First-principles data

Task: estimate the r2SCAN result for GeMn5 (P21/m).
Answer: bulk modulus B 55 GPa

Q: What does r2SCAN+rVV10 give for Cu3STaTe3 (R3m)?
A: The bulk modulus B is 41 GPa.

Q: What does r2SCAN give for Ti2GeN (P63/mmc)?
A: The bulk modulus B is 180 GPa.

Task: estimate the r2SCAN+rVV10 result for I3LiMn (C2/m).
Answer: bulk modulus B 13 GPa

Q: What does r2SCAN give for CdMg2S5Zn2 (Cm)?
A: The bulk modulus B is 66 GPa.

Task: estimate the r2SCAN result for Co6Zn2CN (P4/mmm).
Answer: bulk modulus B 221 GPa

Task: estimate the PBEsol result for Hf4AlN2 (Cmcm).
Answer: bulk modulus B 185 GPa

Task: estimate the r2SCAN result for Ge2MgO7Sr2 melilite.
Answer: bulk modulus B 84 GPa

Q: What does r2SCAN give for F36NbY11 (P1)?
A: The bulk modulus B is 131 GPa.

Q: What does r2SCAN+rVV10 give for CsSc(SeO3)2 (P63)?
A: The bulk modulus B is 39 GPa.

Q: What does r2SCAN give for BaPb2Pt2 (P21/m)?
A: The bulk modulus B is 75 GPa.

Task: estimate the r2SCAN+rVV10 result for AgSr (Pnma).
Answer: bulk modulus B 32 GPa

Q: What does r2SCAN+U give for MnO3Zr (R3c)?
A: The bulk modulus B is 176 GPa.

Q: What does r2SCAN+rVV10 give for FeSiZr (Pnma)?
A: The bulk modulus B is 155 GPa.

Q: What does r2SCAN+rVV10 give for LaPt4Ga6 (P-6m2)?
A: The bulk modulus B is 149 GPa.

Q: What does r2SCAN+U give for Ga2O4V (Imma)?
A: The bulk modulus B is 200 GPa.

Task: estimate the r2SCAN result for MoRh6Sn (P4/mmm).
Answer: bulk modulus B 251 GPa

Task: estimate the r2SCAN+rVV10 result for Cs3O4 (P-1).
Answer: bulk modulus B 15 GPa

Task: estimate the r2SCAN+rVV10 result for CTa2Zr (Cmmm).
Answer: bulk modulus B 192 GPa

Q: What does r2SCAN give for AuF5Mg (P-1)?
A: The bulk modulus B is 38 GPa.

Q: What does r2SCAN+rVV10 give for AsPd2Sn (P21/c)?
A: The bulk modulus B is 119 GPa.

Q: What does r2SCAN give for AsRh7 (Fm-3m)?
A: The bulk modulus B is 259 GPa.

Q: What does r2SCAN give for Ge2MnRh4 (R-3m)?
A: The bulk modulus B is 199 GPa.

Task: estimate the r2SCAN+rVV10 result for Cd4S2SeTe (I-4).
Answer: bulk modulus B 55 GPa